cubic Ba2MnMoO6 (space group Fm-3m, #225), (001) biaxial strain, ε_∥ = +4.5%, ε_⊥ = 0 / PBEsol (remark: doubtful) / E_strain 21.68 meV per atom
aluminum nitride, under biaxial strain of +1.6% in the (10-10) plane / CHGNet 0.3.0+D3(BJ) (machine-learned potential) / E_strain 4.511 meV per atom / direction-averaged in-plane stress σ_ip (positive for tension) 4.659 GPa
monoclinic TaNbV2N4 (space group Pm, #6), +0.75% [100] uniaxial strain / PET-OMat-S (machine-learned potential) / E_strain 0.820 meV per atom / σ (uniaxial, tension positive) 3.713 GPa
monoclinic GaAlO3 (space group Cm, #8), under biaxial strain of -3% in the (001) plane / SevenNet-0+D3(BJ) (machine-learned potential) / E_strain 17.85 meV per atom / direction-averaged in-plane stress σ_ip (positive for tension) -9.162 GPa
orthorhombic W2MoO9 (space group Cmmm, #65), under biaxial strain of +1% in the (001) plane / MACE-MPA-0 (machine-learned potential) / E_strain 3.917 meV per atom / direction-averaged in-plane stress σ_ip (positive for tension) 3.938 GPa
trigonal Sc2Ge2Te5 (space group P-3m1, #164), under biaxial strain of -1.2% in the (0001) plane / LDA / E_strain 2.413 meV per atom / direction-averaged in-plane stress σ_ip (positive for tension) -1.202 GPa
monoclinic InGa3Al2N6 (space group Cm, #8), -1% [010] uniaxial strain / MACE-MPA-0 (machine-learned potential) / E_strain 0.976 meV per atom / σ (uniaxial, tension positive) -2.615 GPa
Sn2GeSi (space group Pm), +2.4% shear strain between [010] and [100] / GFN1-xTB (tight binding) / E_strain -1.503 meV per atom / shearing stress 0.273 GPa
hexagonal zinc sulphide (space group P63mc, #186), under biaxial strain of +0.8% in the (11-20) plane / Stillinger-Weber (force field) / E_strain 0.742 meV per atom / direction-averaged in-plane stress σ_ip (positive for tension) 0.749 GPa
Lu2CoRu5B4 (space group Cmmm), +2% biaxial strain in the (010) plane / PET-OMAD-S (machine-learned potential) / E_strain 9.798 meV per atom / direction-averaged in-plane stress σ_ip (positive for tension) 6.316 GPa
orthorhombic SnSi3C4 (space group Amm2, #38), +3% [001] uniaxial strain / revPBE / E_strain 8.523 meV per atom / σ (uniaxial, tension positive) 7.813 GPa
orthorhombic FeCoB2 (space group Amm2, #38), [001]–[100] shear strain: +1.5% / PET-OMat-S (machine-learned potential) / E_strain 1.052 meV per atom / shearing stress 2.857 GPa